Pd-doped Cu Σ5 (210)[001] symmetric tilt grain boundary (fcc), 1 solute atom per 0.86 nm²
functional: r2SCAN
remark: not checked against measurements
E(solute at its most stable site on either fracture surface) − E(solute on a substitutional site in bulk Cu): -0.11 eV